Computed values

| formula | symmetry | case | functional | remark | effective mass of electrons [m₀] |
|---|---|---|---|---|---|
| TiSiC2 | P-4m2 | ε_biax = +2% in the (110) plane | BLYP | - | 0.52 |
| fluorite calcium fluoride | - | - | PBE | - | 0.55 |
| ZnBeS2 | P-4m2 | +0.5% [100] uniaxial strain | PBE | doubtful | 0.43 |
| Al2CaC2 | P-3m1 | - | r²SCAN | - | 0.39 |
| Al2InSbAs2 | I-4m2 | - | r²SCAN | - | 0.11 |
| AlH3 | R-3c | at 20 GPa | PBEsol | - | 0.33 |
| delafossite CuScO2 | R-3m | - | LDA | - | 0.65 |
| ringwoodite (magnesium orthosilicate) | - | - | mBJ | - | 0.44 |